DFT results

| Compound | System | Method | Remark | Shorter reacting Mo–Cl bond distance at the saddle point [Å] | Longer reacting Mo–Cl bond distance at the saddle point [Å] | Mo–Mo distance at the reaction center in the transition-state structure [Å] |
|---|---|---|---|---|---|---|
| bare Mo(110) surface | reaction MoCl5 → MoCl4* + Cl* at a full inhibitor layer of butanoic acid (bound by nPrCOOH → C4H7O* + O* + ½ H2; 3.9 per nm²), less one molecule per cell,, 1.54 nm² surface unit cell | r2SCAN+rVV10 | other bonds change too | 2.52 | 3.03 | 2.97 |